{"compound": "monoclinic HfO2", "space_group": "P21/c", "system": "vanadium dopant on a hafnium site, charge 0, spin 1/2, about C1 symmetry, nucleus: Hf with 7 O at 2.04 to 2.24 Å, 3.39 Å from the atom with the most spin", "method": "HSE06", "remark": "hardly checked against measurements for such a metal; the isotropic part lacks core polarization", "isotropic component of the ¹⁷⁷Hf hyperfine tensor [MHz]": 11.8, "¹⁷⁷Hf anisotropic hyperfine parameter b (A∥ = a + 2b) [MHz]": 0.55}